Calculations on Ir2Si3 (#194) with r2SCAN yield a magnetic moment per atom of 0.00 μB/atom.
With r2SCANh, we obtain for Cu2SiTe3 (#9) a magnetic moment per atom of 0.00 μB/atom.